Simulation summary

gas-phase dissociative ionization e⁻ + HfH(vinyl)3 → Hf(vinyl)3 + H⁺ + 2 e⁻ by ωB97M-V//ωB97X-D3(BJ) (remark: not checked against measurements) -> thermochemical threshold energy at 0 K 16.81 eV
electron-impact ion-pair formation from gas-phase SiHF$_{2}$Cl giving SiHFCl⁺ and F⁻ by ωB97M-V//ωB97X-D3(BJ) (remark: not checked against measurements) -> thermochemical threshold energy at 0 K 11.42 eV
gas-phase ion-pair formation e⁻ + Sn(OH)(dmap) → Sn(OH)⁻ + dmap⁺ (rearranged) + e⁻, dmap: 1-dimethylamino-2-propoxo by PBE0-D3(BJ)//ωB97X-D3(BJ) (remark: not checked against measurements) -> thermochemical threshold energy at 0 K 8.01 eV
gas-phase dissociative electron attachment e⁻ + Mo(NtBu)2Me2 → Mo(NtBu)Me2⁻ + NtBu by B2GP-PLYP-D3(BJ)//ωB97X-D3(BJ) (remark: not checked against measurements; a ground state's spin is unsure) -> thermochemical threshold energy at 0 K 4.91 eV
gas-phase dissociative ionization e⁻ + HfCl3(NEtMe) → HfCl3 + NEtMe⁺ (rearranged) + 2 e⁻ by B2GP-PLYP-D3(BJ)//ωB97X-D3(BJ) (remark: not checked against measurements) -> thermochemical threshold energy at 0 K 9.53 eV
gas-phase dissociative electron attachment e⁻ + MoEtCl3 → MoCl3⁻ + C2H5 by CCSD(T)//ωB97X-D3(BJ) (remark: not checked against measurements) -> thermochemical threshold energy at 0 K -0.28 eV
gas-phase dissociative ionization e⁻ + SbH2(OEt) → SbH(OEt) + H⁺ + 2 e⁻ by PBE0-D3(BJ)//ωB97X-D3(BJ) (remark: not checked against measurements) -> thermochemical threshold energy at 0 K 16.29 eV
gas-phase EI fragmentation pathway Co(CO)(NO)(OH$_{2}$) + e⁻ → [Co(CO)(OH$_{2}$)]⁺ + NO + 2e⁻ by r2SCAN-D4//ωB97X-D3(BJ) (remark: not checked against measurements) -> thermochemical threshold energy at 0 K 8.70 eV
electron-impact ion-pair formation from gas-phase CoO(OH) giving Co(OH)⁺ and O⁻ by PBE0-D3(BJ)//ωB97X-D3(BJ) (remark: not checked against measurements) -> thermochemical threshold energy at 0 K 10.94 eV
electron-attachment-induced cleavage of vapor-phase PbOCl into neutral PbCl and the atomic oxygen anion by B2GP-PLYP-D3(BJ)//ωB97X-D3(BJ) (remark: not checked against measurements) -> thermochemical threshold energy at 0 K 1.20 eV
gas-phase dissociative ionization e⁻ + MoO2(OMe) → MoO(OMe) + O⁺ + 2 e⁻ by ωB97M-V//ωB97X-D3(BJ) (remark: not checked against measurements) -> thermochemical threshold energy at 0 K 19.96 eV
gas-phase ion-pair formation e⁻ + IrCp(CO)(CNMe) → Ir(CO)(CNMe)⁺ + Cp⁻ + e⁻, CNMe: methyl isocyanide by r2SCAN-D4//ωB97X-D3(BJ) (remark: not checked against measurements; a ground state's spin is unsure) -> thermochemical threshold energy at 0 K 9.62 eV